DFT results

CoNi3Cu2 (P4mm), (110) surface, 5.2 Å film
functional: DFT-LDA
largest atomic spin magnetic moment: 1.879 μ_B

hexagonal Br3Cl3V2 (No. 189), vanadium-site manganese, 1 in every 6 substituted
functional: rev-vdW-DF2
substitution energy: 1.3 eV

trigonal chromium thiochloride (CrSCl) (No. 156), two-dimensional (2D) nanosheet, 2L
functional: DFT-LDA
remark: doubtful
electron affinity: 5.7 eV

rhombohedral Hf4N5Sc (No. 166), neutral missing nitrogen atom (site 2 of 3), 30 atoms per supercell, pure elements as reference
functional: PET-MAD-S 1.6 (machine-learned potential)
E_f: 3.4 eV

LuCo3B2 (P6/mmm), Y substituting for Lu, 1 in 6
functional: HSE06 hybrid DFT
substitution energy: 0.2 eV

monoclinic MoS8WZr2 (No. 6)
functional: HSEsol
electronic DOS in a window of about ±0.4 eV centered on the Fermi energy: 0.352 states/eV per atom

Ga2SeS (P2/m), sheet, 1 layer
functional: r²SCAN+D3(BJ)
theoretical band gap Eg: 2.6 eV

cubic Rh7Ta (No. 225), rhodium-site iridium (next to 12 Rh), 1 in every 28 substituted
functional: OFR2
remark: doubtful: it includes the strain energy of another functional's geometry
substitution energy: -0.1 eV

rhombohedral S6Sn2V (No. 148)
functional: r²SCAN+D3(BJ)
theoretical band gap Eg: 0.0 eV

tetragonal AgFPoRa (No. 129)
functional: HSE06 hybrid DFT
theoretical smallest valence-to-conduction band gap at the same k-point: 1.305 eV

LaIr2Ge (I41/amd)
functional: rSCAN
remark: doubtful: it includes the strain energy of another functional's geometry
formation enthalpy: -0.9 eV/atom

orthorhombic AgHf2LiSc2Se8 (No. 44)
functional: HSE06 hybrid DFT
ΔE_mix vs. Imma ScLiHfSe4 and Imma ScAgHfSe4: 1.285 meV atom⁻¹